Simulation summary

Compound	Case	Functional	Formation energy from the elements [eV per atom]	experiment
wurtzite cadmium sulfide	wurtzite-type initial configuration	PET-MAD-S 1.6 (machine-learned potential)	-0.83	formation enthalpy = -149.6 kJ/mol (greenockite, 298.15 K)